Simulation summary

At the transition-state theory on ωB97M(2)//PBE0-D3(BJ) level, the gas-phase reaction AsH2(NEtMe) → AsH2(NHMe) + C2H4 (remark: not checked against measurements) shows a log10[k∞(200 °C)/s⁻¹] of -17.2, a log10[k∞(300 °C)/s⁻¹] of -11.9 and a log10[k∞(400 °C)/s⁻¹] of -8.1.

According to transition-state theory on ωB97M(2)//PBE0-D3(BJ), the gas-phase reaction TiCl3(NMe2) → TiHCl3 + MeN=CH2 (remark: not checked against measurements; the saddle lies below the separated products) has a log10[k∞(200 °C)/s⁻¹] of -11.5, a log10[k∞(300 °C)/s⁻¹] of -7.2 and a log10[k∞(400 °C)/s⁻¹] of -4.1.

According to transition-state theory on ωB97M-V//PBE0-D3(BJ), the gas-phase reaction BCl2(NEt2) → BHCl2 + EtN=CHMe (remark: not checked against measurements) has a log10[k∞(200 °C)/s⁻¹] of -13.8, a log10[k∞(300 °C)/s⁻¹] of -9.0 and a log10[k∞(400 °C)/s⁻¹] of -5.6.

At the transition-state theory on PBE0-D3(BJ) level, the gas-phase reaction Zr(NMe2)3(NiPr2) → ZrH(NMe2)3 + iPrN=CMe2 (remark: not checked against measurements; the saddle lies below the separated products) shows a log10[k∞(200 °C)/s⁻¹] of -4.8, a log10[k∞(300 °C)/s⁻¹] of -1.6 and a log10[k∞(400 °C)/s⁻¹] of 0.6.

At the transition-state theory on CCSD(T)//ωB97M-V level, the gas-phase reaction Hf(OEt)4 → HfH(OEt)3 + MeCHO (remark: not checked against measurements; the saddle lies below the separated products) shows a log10[k∞(200 °C)/s⁻¹] of -11.5, a log10[k∞(300 °C)/s⁻¹] of -7.3 and a log10[k∞(400 °C)/s⁻¹] of -4.3.

According to transition-state theory on ωB97M-V//PBE0-D3(BJ), the gas-phase reaction ZrCl3(OtBu) → ZrCl3(OH) + Me2C=CH2 (remark: not checked against measurements) has a log10[k∞(200 °C)/s⁻¹] of -7.7, a log10[k∞(300 °C)/s⁻¹] of -3.9 and a log10[k∞(400 °C)/s⁻¹] of -1.2.

At the transition-state theory on CCSD(T)//PBE0-D3(BJ) level, the gas-phase reaction BH2(NiPr2) → BH3 + iPrN=CMe2 (remark: not checked against measurements; the saddle lies below the separated products) shows a log10[k∞(200 °C)/s⁻¹] of -8.0, a log10[k∞(300 °C)/s⁻¹] of -4.2 and a log10[k∞(400 °C)/s⁻¹] of -1.5.

According to transition-state theory on ωB97M-V//PBE0-D3(BJ), the gas-phase reaction Zr(NEt2)4 → Zr(NHEt)(NEt2)3 + C2H4 (remark: not checked against measurements) has a log10[k∞(200 °C)/s⁻¹] of -16.4, a log10[k∞(300 °C)/s⁻¹] of -11.3 and a log10[k∞(400 °C)/s⁻¹] of -7.6.

At the transition-state theory on ωB97M(2)//PBE0-D3(BJ) level, the gas-phase reaction Ga(NEt2)3 → Ga(NHEt)(NEt2)2 + C2H4 (remark: not checked against measurements) shows a log10[k∞(200 °C)/s⁻¹] of -16.8, a log10[k∞(300 °C)/s⁻¹] of -11.5 and a log10[k∞(400 °C)/s⁻¹] of -7.8.

According to transition-state theory on ωB97M(2)//PBE0-D3(BJ), the gas-phase reaction GeMe3(NEt2) → GeMe3(NHEt) + C2H4 (remark: not checked against measurements) has a log10[k∞(200 °C)/s⁻¹] of -15.9, a log10[k∞(300 °C)/s⁻¹] of -10.8 and a log10[k∞(400 °C)/s⁻¹] of -7.2.

According to transition-state theory on r2SCAN-D4//PBE0-D3(BJ), the gas-phase reaction ZnCl(O2CH) → ZnHCl + CO2 (remark: not checked against measurements) has a log10[k∞(200 °C)/s⁻¹] of -1.1, a log10[k∞(300 °C)/s⁻¹] of 1.5 and a log10[k∞(400 °C)/s⁻¹] of 3.3.

At the transition-state theory on ωB97M-V//PBE0-D3(BJ) level, the gas-phase reaction GeMe3(NHEt) → GeHMe3 + HN=CHMe (remark: not checked against measurements) shows a log10[k∞(200 °C)/s⁻¹] of -21.0, a log10[k∞(300 °C)/s⁻¹] of -15.1 and a log10[k∞(400 °C)/s⁻¹] of -10.9.